Computed values

SevenNet-l3i5 (machine-learned potential) gives HgGa$_{4}$Sb$_{4}$Te (R3m, #160) (remark: without LO-TO splitting) an ω$_{max}$(Γ) of 173 cm-1.

GGA-PBEsol predicts that CuGe$_{3}$As$_{4}$ (Pmn2$_{1}$, #31) (remark: without LO-TO splitting) has an ω$_{max}$(Γ) of 256 cm-1.

GGA-PBEsol predicts that Ca4N2ClI (R-3m) (remark: without LO-TO splitting) has an ω$_{max}$(Γ) of 484 cm-1.

GGA-PBEsol predicts that Sc$_{2}$Cu$_{2}$Bi (P4/mbm, #127) (remark: without LO-TO splitting) has an ω$_{max}$(Γ) of 249 cm-1.

SevenNet-l3i5 (machine-learned potential) gives MgRhCuSn (F-43m) (remark: without LO-TO splitting) an ω$_{max}$(Γ) of 216 cm-1.

PET-OMat-S (machine-learned potential) gives Y$_{8}$C$_{4}$Bi (C2/m, #12) (remark: without LO-TO splitting) an ω$_{max}$(Γ) of 453 cm-1.

PET-OMat-S (machine-learned potential) gives RuCo4Al5 (P4/mmm) (remark: without LO-TO splitting) an ω$_{max}$(Γ) of 397 cm-1.

EAM (force field) gives Co3PdNi2 (P-6m2) (remark: without LO-TO splitting) an ω$_{max}$(Γ) of 305 cm-1.

SevenNet-0 (machine-learned potential) gives Ta$_{6}$Nb (R$\bar{3}$, #148) (remark: without LO-TO splitting) an ω$_{max}$(Γ) of 129 cm-1.

r²SCAN predicts that Fe$_{4}$Ni$_{5}$ (Immm, #71) (remark: without LO-TO splitting) has an ω$_{max}$(Γ) of 309 cm-1.

MACE-MPA-0 (machine-learned potential) predicts that Co$_{2}$Pt$_{7}$ (Fmmm, #69) (remark: without LO-TO splitting) has an ω$_{max}$(Γ) of 196 cm-1.

MACE-MPA-0+D3(BJ) (machine-learned potential) predicts that BeHgS$_{2}$ (I$\bar{4}$2d, #122) (remark: without LO-TO splitting) has an ω$_{max}$(Γ) of 497 cm-1.

MACE-MPA-0 (machine-learned potential) predicts that Co2NiAg (P4mm) (remark: without LO-TO splitting) has an ω$_{max}$(Γ) of 226 cm-1.

PET-OMat-S (machine-learned potential) predicts that ZrTa$_{5}$Mo$_{6}$ (Immm, #71) (remark: without LO-TO splitting) has an ω$_{max}$(Γ) of 234 cm-1.

rVV10 gives YGaI4 (C2/m) (remark: without LO-TO splitting) an ω$_{max}$(Γ) of 170 cm-1.

PET-OMAD-S (machine-learned potential) predicts that AuCu$_{2}$InSn$_{4}$ (P$\bar{3}$m1, #164) (remark: without LO-TO splitting) has an ω$_{max}$(Γ) of 184 cm-1.